Calculated properties

formula, space group, system, theory, remark, electron affinity [eV]
orthorhombic AuCsTe(0 0 1) surface, "Pmma, #51", 14.5 Å thin film, HSE06, -, 2.0
rhombohedral BrH2Lu, "R-3m, #166", "free-standing 2D crystal, 1 monolayer", BEEF-vdW, -, 3.4
BeCd2ZnS4, R3m, "(11-20) surface, 7.7 Å film", HSE06, -, 3.6
β-N3Na(11-20) surface, -, 10.9 Å thin film, r²SCAN, -, 1.1
tetragonal Cs2HgSnTe4(1 0 0) surface, "I-42m, #121", 9.0 Å thin film, r2SCAN+D3(BJ), -, 3.8
trigonal Be2MgN2(10-11) surface, "P-3m1, #164", 6.8 Å thin film, HSE06, -, 1.0
cubic C(1 1 1) surface, "Fd-3m, #227", H-capped slab of thickness 8.2 Å, optB88-vdW, -, 1.3
scheelite LaNbO4(1 0 1) surface, -, 9.7 Å thin film, r²SCAN, -, 0.9
rhombohedral Bi2O4Sr, "R-3m, #166", "free-standing 2D crystal, 2-layer-thick film", rVV10, -, 2.3
tetragonal Al2In3Sb5(1 0 0) surface, "I-4m2, #119", 9.0 Å thin film, LDA, -, 4.1
tsumgallite (GaHO2), -, "(0 1 0) surface, 7.4 Å thin film", HSE06, -, 3.4
monoclinic HgRbSbSe3(0 0 1) surface, "P2_1/c, #14", 8.4 Å thin film, HISS, -, 2.5
monoclinic SeSnTe(1 0 0) surface, "C2/m, #12", 5.8 Å thin film, rMGGAC, -, 5.2
orthorhombic BaMgS2(0 0 1) surface, "Pnma, #62", 20.7 Å thin film, PBEsol, -, 3.6
InGa4P4As, Cm, "(010) surface, 7.9 Å film", HISS+SOC, -, 3.9
LuNbO4, C2/m, "(001) surface, 13.5 Å film", r2SCAN+D3(BJ)-ATM+SOC, -, 4.0
monoclinic BrCsHgI2(0 1 0) surface, "P2_1/m, #11", 6.7 Å thin film, LDA, -, 4.0
monoclinic Cs2F4O2Te(0 1 0) surface, "C2/m, #12", 12.5 Å thin film, MS-PBEl, -, 2.2
β-CsBiS2, P21/c, "(001) surface, 3.6 Å film", PBEsol, -, 2.3
Ga2In2S3Se, -, free-standing 2D crystal, r²SCAN, doubtful, 4.2
tetragonal At2Cl2Cs2Sn(1 0 0) surface, "I4/mmm, #139", 13.9 Å thin film, PBEsol, -, 3.0
trigonal H6LiRb2Rh(11-20) surface, "P-3m1, #164", 8.9 Å thin film, HISS, -, 1.8
BeCdO2, I-42d, "(110) surface, 8.2 Å film", HSE03, -, 3.7
CuO4S, -, "nitrogen dopant on an oxygen site (N_O) (1-fold site) in a sheet, site fraction 1/16", SOGGA, not the ground state; doubtful, 7.1
monoclinic CaI4Sr, "P2/m, #10", "free-standing 2D crystal, 2-layer-thick film", r2SCAN+D3(BJ), -, 2.7
Li2GeF6, P42/mnm, "(100) surface, 9.2 Å film", HSE06, -, 3.8
rhombohedral RbScTe2(11-20) surface, "R-3m, #166", 8.5 Å thin film, TASK, -, 2.3
tetragonal O4OsRb2(1 0 1) surface, "I-42m, #121", 15.2 Å thin film, PBEsol, -, 2.9
orthorhombic CoO3Yb(1 0 0) surface, -, 10.8 Å thin film, r²SCAN, 4f levels left out, 4.7
InAl3P4, Cm, "(010) surface, 9.8 Å film", HSE06, -, 3.7
trigonal CoMn2O6, "P-31m, #162", "free-standing 2D crystal, 1 monolayer", rev-vdW-DF2+SOC, "doubtful: the run may have ended in a false, metastable or unconverged electronic or spin state", 7.8
tetragonal GePb4Te5(1 1 0) surface, "I4, #79", 14.2 Å thin film, HSE06, -, 3.2